Simulation summary

- PbSe, sheet: LAK hole effective mass (harmonic mean over directions) 0.143 mₑ
- magnesium cadmium zinc oxide (MgCdZnO3) (space group P3m1, no. 156): r2SCAN formation energy -1.87 eV atom⁻¹
- MoWCSi (space group P3m1, no. 156): r2SCAN N(E) within ~0.2 eV of E_F 0.314 states/eV per atom, average v_F 4.616 10⁵ m/s
- gallium sulfide (GaS), two-dimensional structure, biaxially strained in plane by +3.6%: PBE E_vac − E_CBM 4.68 eV